DFT results

| compound | case | functional | remark | effective coordination number (ECN) of N | mean bond distance of N to its bonded neighbours [Å] |
|---|---|---|---|---|---|
| layered hexagonal AlN alloyed with Li and Si (8.33% and 16.7% of the cation sublattice, respectively), flat layers imposed | cell and ions relaxed to zero stress, single Al₃₆Si₈Li₄N₄₈ SQS cell | r2SCAN+rVV10 | - | 4.5 | 1.917 |
| ZB GaN containing 4.17% calcium and 4.17% tin (cation basis) | cell and ions relaxed to zero stress, single Ga₄₄Ca₂Sn₂N₄₈ SQS cell | r2SCAN+rVV10 | - | 3.9 | 1.956 |
| layered hexagonal AlN alloyed with Mg and Ti (8.33% and 8.33% of the cation sublattice, respectively), flat layers imposed | -1% biaxial strain relative to the wurtzite phase's (0001) plane, one Al₄₀Mg₄Ti₄N₄₈ SQS cell | r2SCAN+rVV10 | - | 3.5 | 1.824 |
| Hf₀.₅Zr₀.₅O₂ with the monoclinic P21/c structure, N incorporated on 3.12% of anion sites, O-site vacancies (1.56%) providing charge compensation | lattice-matched to the polar phase's (111) plane under 0% biaxial strain, own minimum-energy orientation, cation disorder from a single Hf₁₆Zr₁₆O₆₁N₂ SQS | r2SCAN+rVV10 | the monoclinic phase is strongly distorted | 3.7 | 2.138 |
| AlN in the NaCl (B1) structure containing 8.33% strontium and 8.33% tin on the metal sites | cell and ions relaxed to zero stress, single Al₄₀Sr₄Sn₄N₄₈ SQS cell | r2SCAN+rVV10 | - | 5.2 | 2.054 |
| layered hexagonal AlN alloyed with Sr and Ti (8.33% and 8.33% of the cation sublattice, respectively), flat layers imposed | cell and ions relaxed to zero stress, single Al₄₀Sr₄Ti₄N₄₈ SQS cell | r2SCAN+rVV10 | - | 4.2 | 1.964 |
| wz-GaN:Mg,Hf with 16.7% Mg and 16.7% Hf as percentages of all cation sites | (0001) film, εxx = εyy = 0%, single SQS cell (Ga₃₂Mg₈Hf₈N₄₈) | r2SCAN+rVV10 | - | 3.9 | 1.985 |
| ZB AlN containing 25% magnesium and 12.5% vanadium (cation basis) | cell and ions relaxed to zero stress, single Al₃₀Mg₁₂V₆N₄₈ SQS cell | r2SCAN+rVV10 | - | 3.6 | 1.900 |